Q: What does PBEsol on HSE06 geometries give for the beryllium–vacancy pair in cubic diamond (carbon) (charge -2, spin 1, about C3v symmetry, nucleus: C with 4 C at 1.52 to 1.56 Å, 1.52 Å from the atom with the most spin, mean of 3 alike)?
A: The isotropic ¹³C hyperfine coupling a is -6.40 MHz, the axial ¹³C hyperfine coupling b (A∥ = a + 2b) is 0.60 MHz and the net spin on the atom (in its Voronoi cell) is 0.000 electrons.

Task: estimate the HSE06 on r2SCAN geometries result for an O atom (bonded to 1 In and 3 Zn; 3.19 Å from the defect) at an O vacancy (charge 0; the missing O was bonded to 2 In and 2 Zn; nearest metals Zn at 1.7 Å, In at 1.9 Å, In at 2.3 Å, Zn at 2.3 Å and Zn at 2.9 Å) in amorphous oxide of In and Zn in the atomic ratio 1:5 (remark: such values missed their lab check; a learned potential made the glass; it may ionize in a larger cell).
Answer: quadrupole coupling C_Q of ¹⁷O -2.31 MHz

Task: estimate the HSE result for a substitutional scandium impurity at the hafnium site next to a substitutional titanium impurity at the hafnium site in o-hafnium oxide (Pca21, orthorhombic) (charge 0, spin 1/2, about C1 symmetry, nucleus: Ti with 7 O at 1.98 to 2.28 Å, part of the defect, 2.03 Å from the atom with the most spin) (remark: not checked against measurements; a lower, rearranged state exists; the electron may be partly the host's own).
Answer: quadrupole coupling eQVzz/h of ⁴⁷Ti 22.5 MHz and field-gradient asymmetry η 0.76

Q: What does harmonic transition-state theory on r2SCAN+rVV10//rev-vdW-DF2 give for AlI3* → AlI2* + I* on Al/Sc-terminated Al3Sc(111) with 3.0 Cp/nm² preadsorbed (2.03 nm² cell) (remark: the same calculation in rev-vdW-DF2 missed its lab check on clean surfaces' barriers; may include a further rebuilding of the surface; any barrier to entering the layer is left out; may be too fast, as any rise to the separated fragments isn't counted)?
A: The log10 of the reaction probability per collision from the gas (300 °C, if the layer doesn't block it) is -0.4.

Q: What does r²SCAN give for P trapped at a vacancy of Nb in niobium disilicide (P6222, hexagonal) (P next to 4 Nb and 9 Si, host Si displaced off the lattice sites)?
A: The Bader charge of P is -0.92 e and the Bader volume of P is 17.0 Å³.

Task: estimate the r2SCAN molecular dynamics result for one impact of a neutral 50 eV Ar atom on bare Si0.5Ge0.5(100), with buckled dimers (p(2×2)) (incident at 55° from the normal, on a line that passes 1.65 Å from Ge at the top and 1.99 Å from Ge 1.5 Å below the top, slab at 0 K, depths below the host's highest atom, negative above it) (remark: one trajectory, not a mean).
Answer: depth of the projectile (at 0.8 fs) -3.20 Å, depth of the projectile (at 5 fs) -2.83 Å, depth of the projectile (at 9.2 fs) -2.46 Å, depth of the projectile (at 13.4 fs) -2.09 Å, depth of the projectile (at 17.8 fs) -1.73 Å and depth of the projectile (at 22.2 fs) -1.42 Å

Task: estimate the HSEsol result for a substitutional gallium impurity at the silicon site next to the lithium interstitial in α-quartz silica (in its lowest form at each charge) (remark: the supercell may bias an open shell's anisotropy; not checked against measurements).
Answer: lowest principal value of the elastic dipole (positive if it expands the crystal) (charge +1, Fermi level at the valence band top) -1.6 eV, middle principal value of the elastic dipole (positive if it expands the crystal) (charge +1, Fermi level at the valence band top) 3.3 eV and highest principal value of the elastic dipole (positive if it expands the crystal) (charge +1, Fermi level at the valence band top) 5.3 eV

Task: estimate the GGA-PBEsol result for the band of the antisymmetric Mo-O stretch of O bonded to Mo and Ti (one mode per cell) at the reacting site after the step MoO2Cl* → MoO2* + Cl* (earlier: MoO2Cl2 dissociates at its bond to Cl) on bare (101) facet of anatase-phase TiO2 (1.2 nm² cell) (remark: such values missed their lab check in r2SCAN+rVV10; the product may have lower forms).
Answer: harmonic wavenumber 756 cm-1